Calculated properties

Within r²SCAN+rVV10, monoclinic Pb2Hg2AuK3 (space group No. 12) is found to have a theoretical density of 7.21 g/cc, a formation energy with respect to competing phases of 60 meV/atom and an energy of cohesion of 2.03 eV per atom. Within a test of r²SCAN's magnetic order (no splitting calculated), triclinic RuCuLa2O6 (space group No. 2) is found to have a HSE06 mean altermagnetic band splitting of 0.000 eV.